Computed values

monoclinic Ca1 O4 Rb2 Th1 [#10]
functional: DFT-r2SCAN
remark: without LO-TO splitting
ω_max(Γ): 527 1/cm

monoclinic Al3 As3 Ga1 Sb1 [#8]
functional: DFT-HSE06
calculated band gap Eg: 1.53 eV

rhombohedral O2 Pb1 V1 [#166], +1% uniaxial strain along [1-100]
functional: DFT-PBEsol
unit cell dimension a: 3.104 angstrom
unit-cell edge length c: 20.65 angstrom
D_calc: 8.500 g/cm^3
⟨dNN⟩: 2.133 angstrom
smallest first-neighbour distance of oxygen: 2.016 angstrom
longest O–neighbour distance in the first coordination sphere: 2.032 angstrom

SnSi4C [Imm2], at 4 GPa
functional: DFT-r2SCAN
unit cell dimension a: 3.610 angstrom
unit-cell parameter b: 3.742 angstrom
unit-cell edge length c: 15.87 angstrom
D_calc: 3.764 g/cm^3
⟨dNN⟩: 2.192 angstrom
smallest first-neighbour distance of tin: 2.234 angstrom

monoclinic germylpotassium (KGeH3) [#11]
functional: r²SCAN+D3(BJ)-ATM
hole effective mass (harmonic mean over directions): 1.256 m0

orthorhombic ordered ScSb0.2As0.8 [#71]
functional: DFT-PBEsol
remark: without LO-TO splitting
ω_max(Γ): 298 1/cm

SnPb5Te6 [P-31m]
functional: DFT (LDA)
cell volume per atom: 32.4 Å3/atom

rhombohedral C1 Ga1 Hf2 [#166], -0.75% uniaxial strain along [11-20]
functional: HISS
cell volume per atom: 16.0 Å3/atom

tetragonal Cd1 Pd5 [#123]
functional: DFT-HSE06
lowest zone-centre optic mode frequency (negative when imaginary): 64.39 1/cm

trigonal ordered In0.25Al0.75As [#156]
functional: AM05
calculated lowest direct bandgap: 1.002 eV

ST12 germanium, +3% biaxial strain in the (001) plane
functional: DFT-PBEsol
lowest zone-centre optic mode frequency (negative when imaginary): 51.31 1/cm

SrNb2O6 [C2/m]
functional: AM05
remark: doubtful: it includes the strain energy of another functional's geometry
E_f: -2.93 eV per atom

tetragonal Br2 Cl1 In2 Rb1 [#139]
functional: WC
calculated band gap Eg: 1.72 eV

tetragonal Co1 Pt8 [#139], +0.75% biaxial strain in the (001) plane
functional: DFT-HSE06
electronic density of states near the Fermi level (within about 0.2 eV): 0.586 states/eV per atom
spin polarization near EF: -5.04 %
maximum spin magnetic moment on a single atom: 2.524 μ_B
E_strained − E_unstrained: 1.278 meV per atom
half-trace of the in-plane stress tensor (compression negative): 1.955 GPa

Co2NiAl [P4/mmm]
functional: DFT-r2SCAN
net spin moment: 0.78 μB/atom

Zr2SSe3 [P-1]
functional: DFT-r2SCAN
remark: doubtful: it includes the strain energy of another functional's geometry
E_f: -1.63 eV per atom

orthorhombic Ag3 Au1 La2 [#25]
functional: DFT-r2SCAN
lowest zone-centre optic mode frequency (negative when imaginary): 50.79 1/cm

tetragonal In1 Sb3 Ti2 [#115]
functional: DFT-PBEsol
electronic density of states near the Fermi level (within about 0.2 eV): 0.546 states/eV per atom
Hill shear modulus: 58.87 GPa
Young's modulus (Voigt–Reuss–Hill average): 146.1 GPa
C11: 161.9 GPa
C12: 72.11 GPa
C13: 49.24 GPa

cubic Ag1 Pd1 [#221]
functional: OFR2
cell volume per atom: 15.7 Å3/atom

tetragonal Au1 Ta1 [#129]
functional: DFT-PBEsol
cell volume per atom: 17.2 Å3/atom

rhombohedral Cd1 I1 Na1 Te1 [#160]
functional: mTASK
remark: doubtful
hole effective mass (harmonic mean over directions): 0.459 m0

monoclinic I4 Li2 Sr1 [#12]
functional: DFT-r2SCAN
cell volume per atom: 39.6 Å3/atom

cubic Cd1 Pt1 Y2 [#225]
functional: DFT-PBEsol
bulk elastic modulus: 92 GPa

trigonal Al2 S1 Se3 Tl2 [#156]
functional: DFT-HSE06
remark: without LO-TO splitting
ω_max(Γ): 398 1/cm